DFT results

compound & space group & system & theory & calculated E$_{gap}$ [eV] & observed \\
\hline
rhombohedral Bi$_2$SeTe$_2$ & R3m, rhombohedral & 2D form, 1L & HSE06@PBE & 1.55 & Bi2SeTe2 (R-3m): band gap 0.3 eV (n-type) \\
monoclinic HfSnO$_4$ & P2$_1$/m, monoclinic & (010) face, 6.9 Å thick film & HSE06@PBE & 4.44 & - \\
orthorhombic K$_2$PdAs$_2$ & Cmcm, orthorhombic & - & HSE & 1.56 & - \\
rhombohedral BiSbSTe$_2$ & R3m, rhombohedral & - & HSE06@PBE & 0.15 & - \\